First-principles data

With rev-vdW-DF2, we obtain for *Ru(CH3CH) → *Ru + *CH3CH on Ru(0001) a Ru-C bond length in the transition state (breaking bond) of 2.48 Å, an abs(ν_imag) at the TS, rigid slab of 217 cm^-1, a net adsorbate charge at the transition state from Bader analysis of -0.36 e and a ΔE_ZPE‡ for the forward reaction of -0.05 eV.